When a neutral Sc-on-Se antisite (5-fold site) in MgY3Sc3Se8 in R-3m (30-atom cell, from the pure elements) is calculated with LDA (remark: doubtful: it includes the strain energy of another functional's geometry), the formation enthalpy is 3.40 eV.
When a neutral O vacancy (site 1 of 4) in TiSi3O8 in P3 (36-atom cell, from the pure elements) is calculated with WC (remark: doubtful: it includes the strain energy of another functional's geometry), the formation enthalpy is 5.28 eV.
We ran SevenNet-0 (machine-learned potential) on In_i^{0} in ScIn2AlN4 in Amm2, No. 38 (vs. pure elements, 32 atoms/cell) (remark: doubtful) and found that its formation enthalpy is 2.66 eV.
When V_Hf^{0} (next to 5 Co, 7 Cr and 4 Hf) in HfCrCo in Amm2, No. 38 (vs. pure elements, 36 atoms/cell) is calculated with HSE06 (remark: doubtful: it includes the strain energy of another functional's geometry), the formation enthalpy is 3.44 eV.
When V_Zn^{0} in La2MnZnN in P4/mmm, No. 123 (vs. pure elements, 30 atoms/cell) is calculated with r2SCAN, the formation enthalpy is 1.07 eV.
When V_Sn^{0} in ordered Sn0.2Si0.8 in I-4m2, No. 119 (30-atom supercell, Sn-rich conditions) is calculated with PBEsol, the formation enthalpy is 2.19 eV.
We ran PET-MAD-S 1.6 (machine-learned potential) on Zr_Ag^{0} in Zr5Ag in P4/mmm, No. 123 (24-atom supercell, Ag-rich conditions) and found that its formation enthalpy is 0.72 eV.
We ran optPBE-vdW on Sc_i^{0} in Sc7NiCl12 in R-3, No. 148 (vs. pure elements, 40 atoms/cell) (remark: doubtful: it includes the strain energy of another functional's geometry) and found that its formation enthalpy is 1.18 eV.
We ran PET-OMat-S (machine-learned potential) on Zn_Cd^{0} in MgCdZnO3 in C2/m, No. 12 (vs. pure elements, 36 atoms/cell) and found that its formation enthalpy is -0.61 eV.
We ran r2SCAN on V_Mg^{0} (5-fold site) in Mg3BN3 in P4/mmm, No. 123 (vs. pure elements, 56 atoms/cell) and found that its formation enthalpy is 3.29 eV.
We ran MACE-MPA-0 (machine-learned potential) on V_Ga^{0} in Zr10Ga3Sb3 in P-62m, No. 189 (vs. pure elements, 32 atoms/cell) and found that its formation enthalpy is 3.01 eV.
When H_i^{0} in Ca2Pt7CuP3 in I-4m2, No. 119 (vs. pure elements, 26 atoms/cell) is calculated with SOGGA (remark: doubtful: it includes the strain energy of another functional's geometry), the formation enthalpy is 0.19 eV.
When a neutral Al vacancy (9-fold site) in RhAl5 in I4/mcm (48-atom cell, Al-rich) is calculated with r2SCAN+SOC, the formation enthalpy is 1.45 eV.
We ran r2SCAN+D3(BJ)-ATM on V_O^{0} (next to 3 Sc and 1 Zn) in MgSc4ZnO8 in R3m, No. 160 (vs. pure elements, 28 atoms/cell) and found that its formation enthalpy is 6.34 eV.
When a neutral Mo vacancy (next to 1 Mo, 4 Ta and 3 W) in Ta3W2Mo4 in P-3m1 (36-atom cell, from the pure elements) is calculated with PBEsol, the formation enthalpy is 4.09 eV.
When a neutral Au vacancy (next to 1 F) in Au4FBr3 in Cmm2 (32-atom cell, from the pure elements) is calculated with rVV10, the formation enthalpy is -0.06 eV.